Simulation summary

Q: What does HSE06 give for nickel rhodite in No. 141?
A: The calculated band gap is 2.45 eV.

Q: What does r2SCAN+rVV10 give for La6SbS5 in C2/m?
A: The volume is 26.8 Å³/atom.